First-principles data

Sc2Ni2Si (Immm, No. 71), ε_biax = -2.25% in the (001) plane, all other strains zero by DFT-PBEsol → lowest optical phonon at the zone centre (negative if imaginary) 167.4 cm⁻¹
HfHgS2 (P3m1, No. 156) by DFT-PBEsol (remark: without LO-TO splitting) → highest zone-center phonon frequency 327 cm⁻¹
YRhPt (Imma) by HSE12s → theoretical band gap 0.00 eV
La2MnO2 (I4/mmm, No. 139) by PET-OMat-S (machine-learned potential) (remark: not the ground state; doubtful: it relaxed to a cell whose proportions differ from the given one's by over 8%) → shear modulus (Hill average) 24.08 GPa, Young's modulus (Hill average) 58.01 GPa, elastic constant C11 80.52 GPa, elastic constant C12 29.38 GPa, elastic constant C13 20.15 GPa, elastic constant C33 31.39 GPa
B4P3Sb (P3m1, No. 156), uniaxially strained by +1% along [1-100], zero transverse strain by GFN1-xTB (tight binding) → lowest optical phonon at the zone centre (negative if imaginary) 89.07 cm⁻¹
TiSi4C5 (P3m1, No. 156) by DFT-HSE06 (remark: doubtful: it includes the strain energy of another functional's geometry) → formation energy -0.24 eV per atom
CoNi2Pt3Cu6 (C2/m) by DFT-PBEsol → formation energy 0.01 eV per atom
BeCdZn2S4 (R3m, No. 160), under biaxial strain of -1.5% in the (0001) plane by DFT-PBEsol → static dielectric constant 9.0